## MgPbCdSnTe4 (space group #10)
SCAN results
ΔH_mix relative to Pb2CdSnTe4 (P2/m) and Mg2CdSnTe4 (P2/m): 8.121 meV atom⁻¹